At the HSE06 level, K2S [Fm-3m] shows a theoretical band gap of 3.3 eV.

According to HSEsol, orthorhombic silver(I) chromate has a theoretical band gap of 2.7 eV. In the lab, it shows a band gap of 1.8 eV.

According to QSGW with the vertex, diamond-cubic Ge [Fd-3m] (on the r2SCAN structure) has a theoretical band gap of 0.9 eV.

According to G0W0 from PBE, tetragonal Tl6SI4 [No. 128] (after r2SCAN+rVV10 structural relaxation) has a theoretical band gap of 2.4 eV. Measurements on it find a band gap of 2.1 eV.